DFT results

Formula	System	Method	Remark	Atoms-in-molecules (AIM) charge on the Ge undergoing attack [e]	Leaving O Bader charge [e]	Partial charge (Bader) on the attacking H of the molecule [e]	Atoms-in-molecules (AIM) net charge of the transferred hydrogen [e]
GeO2 in the amorphous state	reaction Ge-O + H2 → Ge-H + H-O of one molecule with one Ge-O bond, at one 1.77 Å bond picked for a low transition state and for a low product, with the attacked Ge bonded to 4 O, and the leaving O to 2 Ge at an angle of 114° to the bond, in the product	r2SCAN+rVV10	a learned potential made the glass; reducing the cations instead may be far more favourable	2.19	-1.24	-0.22	0.66